Simulation summary

Q: What does PBE give for the Th-Mn-Al compound ThMn2Al3 (space group P6/mmm)?
A: The energy of formation is -0.3 eV per atom.

Q: What does HSE06 give for NaCl-type rubidium chloride?
A: The energy of formation is -2.1 eV per atom.
Measurements on it find a formation enthalpy of -104.9 kcal/mol, or -2.274 eV/atom (298 K).

Task: estimate the r2SCAN result for YZrSe2 (space group R-3m).
Answer: energy of formation -1.6 eV per atom

Task: estimate the r2SCAN result for LaNi2B2C (lanthanum nickel borocarbide) (space group I4/mmm).
Answer: energy of formation -0.5 eV per atom

Q: What does r2SCAN give for Ti2TaSi (space group I-4)?
A: The energy of formation is -0.5 eV per atom.

Task: estimate the r2SCAN+U result for post-perovskite NaCoF3.
Answer: energy of formation -2.6 eV per atom

Q: What does r2SCAN+rVV10 give for RbKSiS3 (space group C2/m)?
A: The energy of formation is -1.3 eV per atom.

Task: estimate the r2SCAN result for the La-Ga compound La3Ga (space group Cmcm).
Answer: energy of formation -0.3 eV per atom

Task: estimate the r2SCAN result for the sodium copper sulfide NaCu2S2 (space group P-3m1).
Answer: energy of formation -0.6 eV per atom

Task: estimate the r2SCAN result for RbAc2CuSeS3 (space group Cmcm).
Answer: energy of formation -1.9 eV per atom

Task: estimate the r2SCAN result for TcO3 (technetium trioxide) (space group P4/nmm).
Answer: energy of formation -1.4 eV per atom

Q: What does r2SCAN give for La3BBi (space group Pm-3m)?
A: The energy of formation is -0.5 eV per atom.

Q: What does r2SCAN give for the Re-Al compound Re3Al (space group P6_3/mmc)?
A: The energy of formation is 0.0 eV per atom.

Q: What does r2SCAN give for Eu3SiO5 (space group P4/ncc)?
A: The energy of formation is -3.2 eV per atom.

Q: What does r2SCAN give for the Y-Pd-In compound Y2Pd2In (space group P4/mbm)?
A: The energy of formation is -0.9 eV per atom.

Q: What does r2SCAN give for Li7O2BrCl2 (space group I4/mmm)?
A: The energy of formation is -1.9 eV per atom.